Calculated properties

compound; symmetry; system; theory; remark; result; measured
GdReO4Cl; P-1; -; PBE+U; -; formation energy -2.61 eV atom⁻¹; -
W; Im-3m; -; GFN1-xTB (tight binding); -; bulk modulus 283 GPa; bulk modulus = 323.2 GPa (300 K)
Cu2HgO4; I41/amd, no. 141; -; LDA; -; mean atomic volume 11.8 Å³ per atom; -
SrBiSe2F; -; nanosheet, on the lattice of SrBiS2F; LAK; -; E_vac − E_CBM 4.01 eV; -
rock-salt TiN; -; -; GGA-PBEsol; -; "electronic DOS in a window of about ±0.2 eV centered on the Fermi energy 0.401 states/eV per atom; avg. Fermi velocity v_F 7.365 10⁵ m/s"; -
FePt2Ni9; Cmmm; -; GGA-PBE; -; "a-axis lattice constant 5.130 Å; length of lattice vector b 15.38 Å; c-axis length 3.607 Å; ρ 11.37 g/cc; mean nearest-neighbor separation 2.509 Å; shortest Fe–neighbor distance in the first coordination shell 2.498 Å"; -
Li2PbSb2O7; I4/mmm, no. 139; -; MACE-MPA-0 (machine-learned potential); -; second-order elastic constant C44 75.91 GPa; -
PTeBiSe2; -; sheet; r²SCAN; doubtful; E_vac − E_CBM 4.64 eV; -
InGa2AlP4; Cm, no. 8; -; MACE-MPA-0 (machine-learned potential); -; mean atomic volume 22.3 Å³ per atom; -
Ta6GaPb; Pm-3, no. 200; -; GGA-PBE; -; "a-axis lattice constant 5.291 Å; ρ 15.28 g/cc; mean nearest-neighbor separation 2.695 Å"; -
Pb4SSeTe2; Pmm2, no. 25; +0.8% biaxial strain in the (010) plane; GGA-PBEsol; doubtful: the gap is so narrow that the bands may be inverted; hole effective mass (harmonic mean over directions) 0.100 m_e; -
Sr2TiSnO6; P4/mbm, no. 127; -; LDA; doubtful: it includes the strain energy of another functional's geometry; formation energy -3.09 eV atom⁻¹; -